DFT results

Ti2AlN (space group P63/mmc), biaxial ε∥ = +0.5%, (10-10) plane by LDA → density of states within about 0.2 eV of the Fermi level 0.462 states/eV per atom